Simulation summary

Task: estimate the GGA-PBEsol result for RbTl₂InBr₄ (P2/m) (remark: without LO-TO splitting).
Answer: highest phonon wavenumber at q = 0 (without LO–TO splitting) 98 cm^-1

Task: estimate the HSE result for MgPtCuTl (F-43m).
Answer: formation energy -0.31 eV/atom

Task: estimate the GGA-PBEsol result for Cu2CdPbS2Te2 (Fmm2) (at 2 GPa).
Answer: lowest q = 0 optical phonon frequency ν_opt (minus sign if imaginary) 42.08 cm^-1

Task: estimate the MACE-MPA-0 (machine-learned potential) result for ZnPb₅Se₆ (C2/m) (remark: without LO-TO splitting).
Answer: highest phonon wavenumber at q = 0 (without LO–TO splitting) 150 cm^-1